Compound; Space group; Case; Functional; Remark; Formation energy from the elements [eV atom⁻¹]; measured
Sb2SSeTe; -; sheet; PBE+D3; doubtful: it includes the strain energy of another functional's geometry; -0.16; -
heazlewoodite-type Ni3Se2; -; -; LDA; -; -0.32; formation enthalpy = -179.5 kJ/mol, or -0.3721 eV/atom (298.15 K, direct reaction calorimetry)
SnGe3Se2S2; Pm, monoclinic; (1+1) SL; LDA; doubtful: it includes the strain energy of another functional's geometry; -0.32; -
W3Ta; R-3m, rhombohedral; -; PET-OMAD-S (machine-learned potential); -; -0.05; -
BiInSeTe2; -; sheet; LDA; doubtful: it includes the strain energy of another functional's geometry; -0.24; -
CuSrBaO2Te; P4mm, tetragonal; (1+1) SL; MACE-MPA-0 (machine-learned potential); -; -1.80; -
TaMoSe2S2; P3m1, trigonal; (4+4) SL; rev-vdW-DF2; doubtful: it includes the strain energy of another functional's geometry; -0.92; -
Ti2NbZrGe4; Pmmm, orthorhombic; (1+1) SL; PBE; doubtful: it includes the strain energy of another functional's geometry; -0.43; -
Sn2Co4VTi; P4/mmm, tetragonal; (1+1) SL; rSCAN; doubtful: it includes the strain energy of another functional's geometry; -0.25; -
Ca2AsH; P4/mmm, tetragonal; -; MACE-MPA-0 (machine-learned potential); -; -0.93; -
YLaCF; R3m, rhombohedral; (1+1) SL; LDA; -; -1.66; -
AlScBi2O6; R3, rhombohedral; (1+1) SL; SevenNet-0 (machine-learned potential); -; -2.26; -
SnGeS2Se2; P3m1, trigonal; (1+1) SL; r²SCAN+D3(BJ); -; -0.35; -
InAlCd2Cu2Mn2; P4mm, tetragonal; (2+2) SL; SevenNet-l3i5 (machine-learned potential); -; 0.05; -
ZrSnHf2O8; Cmmm; 2 + 2 superlattice; PBE; -; -3.03; -
MgAgAs-type PtTiGe; -; -; PET-OMAD-S+D3(BJ) (machine-learned potential); -; -0.87; -
InGaSSe; -; sheet; r2SCAN; doubtful: it includes the strain energy of another functional's geometry; -0.69; -
Bi2Te3; -; two-dimensional crystal; MACE-MPA-0+D3(BJ) (machine-learned potential); -; -0.15; -
TaO2F; P4/mmm, tetragonal; -; SevenNet-l3i5 (machine-learned potential); -; -2.91; -
WTaS4; P-6m2, hexagonal; -; LDA; doubtful: it includes the strain energy of another functional's geometry; -1.10; -
CuZnMg2O4; P-6m2, hexagonal; (1+1) SL; PBEsol; -; -1.86; -
SrCaNCl; R3m; -; PBE+D3(BJ); doubtful: it includes the strain energy of another functional's geometry; -1.86; -
Hg2TeSe; P3m1, trigonal; -; PBEsol; -; -0.15; -
ZrS2; -; two-dimensional crystal; PBE+D3(BJ); -; -1.57; -